{"compound": "melt-quenched amorphous InGaZnO₄ (quench rate 3 K/ps)", "system": "Zn atom (neighbours O at 1.86, 1.87 and 2.05 Å; nearest metal Ga at 2.89 Å; 2.34 Å from the defect) at an O vacancy (charge +1; the missing O was bonded to 1 In, 1 Ga and 2 Zn; nearest metals In at 1.7 Å, Ga at 2.0 Å, Zn at 2.3 Å, Zn at 2.6 Å and Ga at 3.5 Å)", "method": "HSE06 on r²SCAN geometries", "remark": "not checked against measurements; a learned potential made the glass; the isotropic part lacks core polarization; this form is never the stable one in HSE06", "a_iso(⁶⁷Zn) [MHz]": -1.2, "⁶⁷Zn hyperfine principal value (smallest in magnitude) [MHz]": 0.9, "principal value of A(⁶⁷Zn) with the second-largest magnitude [MHz]": -1.8, "largest-magnitude principal component of the zinc-67 hyperfine interaction [MHz]": -2.6}
{"compound": "bare α-Al2O3(0001)", "system": "reaction Al* + 3 HCl(g) + pyridine(g) → Al vacancy holding 3 H + AlCl3(py)(g) (py = pyridine) at a top Al atom (originally bonded to 3 O), 1.37 nm² cell", "method": "r²SCAN+rVV10", "remark": "not checked against measurements", "overall reaction energy per atom removed [eV]": -3.23}